Computed values

Within r²SCAN, CaThSc2Si2 (P4/nmm) (remark: the magnetic order is undecided) is found to have an energy change from FM to the most stable non-FM ordering of 1 meV per magnetic atom.
Ba5Al4SnO13 (P6_3/mmc) was studied in r²SCAN, where its calculated min. direct gap equals 2.55 eV.
SnIF (Pnma) was studied in r²SCAN, where its E_form equals -1.45 eV atom⁻¹.
Within HSE, LiBaSb (P6_3/mmc) is found to have a calculated min. direct gap of 1.45 eV.